formula & symmetry & system & functional & remark & highest Γ-point phonon frequency [cm⁻¹] \\
\hline
Sb2S2Te & R3m & - & rev-vdW-DF2 & without LO-TO splitting & 242 \\
monoclinic ordered Si$_{0.5}$Ge$_{0.125}$Sn$_{0.375}$ & Cm & - & DFT (PBEsol) & without LO-TO splitting & 414 \\
tetragonal WGe$_{2}$ & I4/mmm & ε_[110] = +1%, uniaxial & BLYP & without LO-TO splitting & 242 \\
Y2AuCu & Amm2 & - & DFT (PBEsol) & without LO-TO splitting & 159 \\
cubic Ir$_{7}$Ga & Fm$\bar{3}$m & - & HSE06 hybrid DFT & without LO-TO splitting & 220 \\
monoclinic Zr$_{6}$C$_{3}$N$_{2}$ & C2/m & - & PET-OMAD-S (machine-learned potential) & without LO-TO splitting & 643 \\
monoclinic ordered Ge$_{0.875}$Si$_{0.125}$ & Cm & - & DFT (PBEsol) & without LO-TO splitting & 383 \\
tetragonal WCo$_{3}$Al$_{2}$ & P4/mmm & +0.75% isotropic strain within the (001) plane & PET-OMat-S (machine-learned potential) & without LO-TO splitting & 374 \\